With DFT (r2SCAN), we obtain for TiWCP (R3m) a formation energy per atom of -0.58 eV per atom.